Within r2SCAN meta-GGA, Ru in #225 (isotropic in-plane tensile strain, (110) orientation, out-of-plane lattice spacing optimized) is found to have a Ru–Ru distance for the most elongated neighbor pair under 0% biaxial strain of 2.676 Å, a Ru–Ru distance for the most elongated neighbor pair under 0.8% biaxial strain of 2.698 Å and a Ru–Ru distance for the most elongated neighbor pair under 2% biaxial strain of 2.730 Å. F-43m InSb containing 4.5×10²⁰ cm⁻³ of As_Sb defects (3.12% of Sb sites) (neutral dopants in a periodic supercell, lattice constants fixed at the undoped r2SCAN+rVV10 values, without SOC) was studied in TASK on r2SCAN geometries (remark: not checked against measurements), where its calculated undoped band-gap energy E_g0 equals 0.403 eV and its calculated E_g between filled and empty bands (doped supercell, sampled k-points) equals 0.341 eV.